DFT results

CaMg9Zn3 [C2/m]; r2SCAN; interband part of Im ε(ω) at a photon energy of 0.5 eV: 147; interband part of Im ε(ω) at a photon energy of 0.75 eV: 76; interband part of Im ε(ω) at a photon energy of 1 eV: 59; interband part of Im ε(ω) at a photon energy of 1.25 eV: 44; interband part of Im ε(ω) at a photon energy of 1.5 eV: 32; interband part of Im ε(ω) at a photon energy of 2 eV: 17
Zr2GeAs3 [P-4m2]; r2SCAN; interband part of Im ε(ω) at a photon energy of 0.5 eV: 37; interband part of Im ε(ω) at a photon energy of 0.75 eV: 26; interband part of Im ε(ω) at a photon energy of 1 eV: 29; interband part of Im ε(ω) at a photon energy of 1.25 eV: 19; interband part of Im ε(ω) at a photon energy of 1.5 eV: 15; interband part of Im ε(ω) at a photon energy of 2 eV: 14
cubic Mg4Ag3F12 [Im-3, cubic]; r2SCAN; interband part of Im ε(ω) at a photon energy of 0.5 eV: 0.00; interband part of Im ε(ω) at a photon energy of 0.75 eV: 0.04; interband part of Im ε(ω) at a photon energy of 1 eV: 0.23; interband part of Im ε(ω) at a photon energy of 1.25 eV: 0.24; interband part of Im ε(ω) at a photon energy of 1.5 eV: 0.57; interband part of Im ε(ω) at a photon energy of 2 eV: 0.00
tetragonal Ir4SrSi3 [P4/mmm, tetragonal]; r2SCAN; interband part of Im ε(ω) at a photon energy of 0.5 eV: 61; interband part of Im ε(ω) at a photon energy of 0.75 eV: 51; interband part of Im ε(ω) at a photon energy of 1 eV: 19; interband part of Im ε(ω) at a photon energy of 1.25 eV: 14; interband part of Im ε(ω) at a photon energy of 1.5 eV: 8.7; interband part of Im ε(ω) at a photon energy of 2 eV: 12
hexagonal Ni2La2Te [P-6m2, hexagonal]; r2SCAN+rVV10; interband part of Im ε(ω) at a photon energy of 3 eV: 13; interband part of Im ε(ω) at a photon energy of 5 eV: 6.8
Ti5Pt3O [P63/mcm]; r2SCAN; interband part of Im ε(ω) at a photon energy of 0.5 eV: 76; interband part of Im ε(ω) at a photon energy of 0.75 eV: 38; interband part of Im ε(ω) at a photon energy of 1 eV: 31; interband part of Im ε(ω) at a photon energy of 1.25 eV: 27; interband part of Im ε(ω) at a photon energy of 1.5 eV: 26; interband part of Im ε(ω) at a photon energy of 2 eV: 24
tetragonal Al2AuPd2 [P4/mbm, tetragonal]; r2SCAN; interband part of Im ε(ω) at a photon energy of 0.5 eV: 43; interband part of Im ε(ω) at a photon energy of 0.75 eV: 27; interband part of Im ε(ω) at a photon energy of 1 eV: 24; interband part of Im ε(ω) at a photon energy of 1.25 eV: 20; interband part of Im ε(ω) at a photon energy of 1.5 eV: 19; interband part of Im ε(ω) at a photon energy of 2 eV: 12
monoclinic Ni3Y4C5 [C2/m, monoclinic]; r2SCAN; interband part of Im ε(ω) at a photon energy of 3 eV: 8.8; interband part of Im ε(ω) at a photon energy of 5 eV: 6.0
rhombohedral ordered Sr0.5Ca0.5MgAg2 [R-3m, rhombohedral]; r2SCAN; interband part of Im ε(ω) at a photon energy of 0.5 eV: 51; interband part of Im ε(ω) at a photon energy of 0.75 eV: 31; interband part of Im ε(ω) at a photon energy of 1 eV: 19; interband part of Im ε(ω) at a photon energy of 1.25 eV: 11; interband part of Im ε(ω) at a photon energy of 1.5 eV: 7.4; interband part of Im ε(ω) at a photon energy of 2 eV: 5.2
tetragonal Pt5RhNi4 [P4/mmm, tetragonal]; r2SCAN; interband part of Im ε(ω) at a photon energy of 3 eV: 13; interband part of Im ε(ω) at a photon energy of 5 eV: 5.2
Ti4InSnN2 [P-6m2]; r2SCAN; interband part of Im ε(ω) at a photon energy of 0.5 eV: 76; interband part of Im ε(ω) at a photon energy of 0.75 eV: 42; interband part of Im ε(ω) at a photon energy of 1 eV: 30; interband part of Im ε(ω) at a photon energy of 1.25 eV: 22; interband part of Im ε(ω) at a photon energy of 1.5 eV: 19; interband part of Im ε(ω) at a photon energy of 2 eV: 23
tetragonal Ga2RuNi9 [P4/mmm, tetragonal]; r2SCAN; interband part of Im ε(ω) at a photon energy of 3 eV: 12; interband part of Im ε(ω) at a photon energy of 5 eV: 6.2